Simulation summary

Task: estimate the r2SCAN result for the Sc-Co-Pd compound Sc3CoPd (space group Fmmm, no. 69).
Answer: minimum scandium–cobalt bond distance d_min 2.50 Å and NN Pd–Pd separation 2.63 Å

Q: What does r2SCAN give for Sr2GaTcO6 (space group Fm-3m)?
A: The minimum technetium–oxygen bond distance d_min is 1.95 Å, the minimum gallium–oxygen bond distance d_min is 1.96 Å and the minimum strontium–oxygen bond distance d_min is 2.76 Å.

Q: What does r2SCAN give for Sm3Ni6Ga2 (space group Im-3m)?
A: The minimum nickel–gallium bond distance d_min is 2.48 Å and the minimum samarium–nickel bond distance d_min is 2.79 Å.

Q: What does r2SCAN give for LiTi2CoIr2Al2 (space group P-4m2)?
A: The minimum titanium–cobalt bond distance d_min is 2.60 Å, the minimum titanium–iridium bond distance d_min is 2.60 Å, the minimum cobalt–aluminum bond distance d_min is 2.61 Å, the minimum iridium–aluminum bond distance d_min is 2.61 Å and the minimum lithium–aluminum bond distance d_min is 2.62 Å.

Q: What does r²SCAN+rVV10 give for Sr3SiO (space group Pnma, no. 62)?
A: The minimum strontium–oxygen bond distance d_min is 2.54 Å and the minimum strontium–silicon bond distance d_min is 3.19 Å.

Task: estimate the r2SCAN result for Hf4ZnGe (space group P4/mcc).
Answer: NN Ge–Ge separation 2.62 Å, NN Zn–Zn separation 2.62 Å and minimum hafnium–germanium bond distance d_min 2.84 Å

Q: What does r2SCAN give for Ni2CoSe4 (space group P-1)?
A: The minimum nickel–selenium bond distance d_min is 2.35 Å and the minimum cobalt–selenium bond distance d_min is 2.41 Å.

Q: What does r²SCAN+rVV10 give for Ba2Ge2Bi (space group Cmmm)?
A: The NN Ge–Ge separation is 2.59 Å, the minimum germanium–bismuth bond distance d_min is 3.06 Å and the minimum barium–germanium bond distance d_min is 3.47 Å.

Task: estimate the r2SCAN result for the La-Ru-Ag compound La6RuAg5 (space group Cmmm, no. 65).
Answer: minimum lanthanum–ruthenium bond distance d_min 3.06 Å and minimum lanthanum–silver bond distance d_min 3.15 Å

Task: estimate the r2SCAN result for CaSi(BO3)2 (space group R-3, no. 148).
Answer: minimum boron–oxygen bond distance d_min 1.37 Å, minimum silicon–oxygen bond distance d_min 1.79 Å and minimum calcium–oxygen bond distance d_min 2.38 Å

Q: What does r2SCAN give for the Ta-Nb-W-Mo compound TaNbWMo (space group P4mm, no. 99)?
A: The minimum niobium–molybdenum bond distance d_min is 2.78 Å, the minimum niobium–tungsten bond distance d_min is 2.79 Å and the minimum tantalum–molybdenum bond distance d_min is 2.79 Å.

Task: estimate the r²SCAN+rVV10 result for CuP4S3Br (space group P-1, no. 2).
Answer: minimum phosphorus–sulfur bond distance d_min 2.08 Å, minimum copper–phosphorus bond distance d_min 2.20 Å and minimum copper–bromine bond distance d_min 2.42 Å

Task: estimate the r2SCAN result for the Cu-Zn-Al compound CuZn4Al (space group Fmmm, no. 69).
Answer: minimum copper–aluminum bond distance d_min 2.37 Å and minimum copper–zinc bond distance d_min 2.53 Å

Q: What does r2SCAN give for Ba6Au3Sb (space group P21/m)?
A: The minimum barium–gold bond distance d_min is 3.23 Å and the minimum barium–antimony bond distance d_min is 3.53 Å.

Q: What does r2SCAN give for the Ag-Zn-Al compound AgZn6Al (space group P4/mmm, no. 123)?
A: The minimum zinc–aluminum bond distance d_min is 2.73 Å, the NN Zn–Zn separation is 2.73 Å and the minimum silver–zinc bond distance d_min is 2.77 Å.

Q: What does r2SCAN give for scandium manganese phosphide (ScMnP) (space group P-62m, no. 189)?
A: The minimum manganese–phosphorus bond distance d_min is 2.45 Å and the minimum scandium–phosphorus bond distance d_min is 2.67 Å.

Q: What does r²SCAN+U give for cesium thallium neptunium chloride (CsTl2NpCl6) (space group P2_1/c, no. 14)?
A: The minimum neptunium–chlorine bond distance d_min is 2.75 Å, the minimum thallium–chlorine bond distance d_min is 3.13 Å and the minimum cesium–chlorine bond distance d_min is 3.37 Å.

Task: estimate the r²SCAN+rVV10 result for CsCuO (space group Cmcm).
Answer: minimum copper–oxygen bond distance d_min 1.81 Å and minimum cesium–oxygen bond distance d_min 3.03 Å

Q: What does r²SCAN+rVV10 give for Hg5Re2O10 (space group P21/c)?
A: The minimum rhenium–oxygen bond distance d_min is 1.73 Å and the minimum mercury–oxygen bond distance d_min is 2.04 Å.

Task: estimate the r2SCAN result for barium aluminum silicide (Ba4AlSi3) (space group Pmm2, no. 25).
Answer: NN Si–Si separation 2.53 Å, minimum aluminum–silicon bond distance d_min 2.56 Å, minimum barium–silicon bond distance d_min 3.44 Å and minimum barium–aluminum bond distance d_min 3.50 Å

Q: What does r2SCAN give for strontium manganese hafnium nitride (SrMnHfN3) (space group P2_1/m, no. 11)?
A: The minimum manganese–nitrogen bond distance d_min is 1.87 Å, the minimum hafnium–nitrogen bond distance d_min is 2.10 Å and the minimum strontium–nitrogen bond distance d_min is 2.59 Å.

Q: What does r2SCAN give for MgTi2Ga2 (space group P4/mbm)?
A: The NN Ga–Ga separation is 2.45 Å, the minimum titanium–gallium bond distance d_min is 2.63 Å and the minimum magnesium–gallium bond distance d_min is 2.75 Å.

Q: What does r2SCAN give for HfCuSiP (space group P4/nmm, no. 129)?
A: The minimum copper–phosphorus bond distance d_min is 2.41 Å, the NN Si–Si separation is 2.51 Å and the minimum hafnium–phosphorus bond distance d_min is 2.68 Å.

Task: estimate the r2SCAN result for Mg7Si8O22(O2) (space group C2/m).
Answer: NN O–O separation 1.57 Å, minimum silicon–oxygen bond distance d_min 1.59 Å and minimum magnesium–oxygen bond distance d_min 1.97 Å

Q: What does r2SCAN give for cadmium oxide (CdO) (space group P6_3mc, no. 186)?
A: The minimum cadmium–oxygen bond distance d_min is 2.19 Å.

Q: What does r2SCAN give for scandium cobalt boride (ScCo4B4) (space group P4_2/nmc, no. 137)?
A: The NN B–B separation is 1.74 Å, the minimum cobalt–boron bond distance d_min is 2.01 Å and the minimum scandium–cobalt bond distance d_min is 2.74 Å.

Q: What does r²SCAN+U give for sodium barium cobalt fluoride (NaBaCoF6) (space group P2_1/c, no. 14)?
A: The minimum cobalt–fluorine bond distance d_min is 1.84 Å, the minimum sodium–fluorine bond distance d_min is 2.24 Å and the minimum barium–fluorine bond distance d_min is 2.58 Å.

Q: What does r²SCAN+rVV10 give for hexagonal close-packed krypton?
A: The NN Kr–Kr separation is 3.94 Å.

Q: What does r²SCAN+rVV10 give for KAsP2S6 (space group P21)?
A: The minimum phosphorus–sulfur bond distance d_min is 1.96 Å, the minimum arsenic–sulfur bond distance d_min is 2.32 Å and the minimum potassium–sulfur bond distance d_min is 3.17 Å.

Task: estimate the r²SCAN+rVV10 result for Y2Ti2O5Te2 (space group I4/mmm, no. 139).
Answer: minimum titanium–oxygen bond distance d_min 1.80 Å, minimum yttrium–oxygen bond distance d_min 2.39 Å and minimum yttrium–tellurium bond distance d_min 3.10 Å

Task: estimate the r2SCAN result for lanthanum yttrium palladium selenide (LaYPdSe3) (space group P2_1/m, no. 11).
Answer: minimum palladium–selenium bond distance d_min 2.55 Å, minimum yttrium–selenium bond distance d_min 2.78 Å and minimum lanthanum–selenium bond distance d_min 3.00 Å

Task: estimate the r2SCAN result for Nb4Rh (space group Fmmm).
Answer: minimum niobium–rhodium bond distance d_min 2.67 Å and NN Nb–Nb separation 2.82 Å